First-principles data

[PET-OMat-S (machine-learned potential)] GeHf3C3Sn (space group P3m1, #156), P = 6 GPa: volume = 17.2 Å3/atom
[r2SCAN+rVV10] SnPb2CGe2 (space group P3m1, #156): computed band gap = 0.00 eV
[r2SCAN] CrAsS4, sheet (remark: not the ground state): max. atomic spin moment ms = 2.978 Bohr magnetons
[PBE] Mn6ZnInC2 (space group P4/mmm, #123): magnetization M = 0.99 μB per atom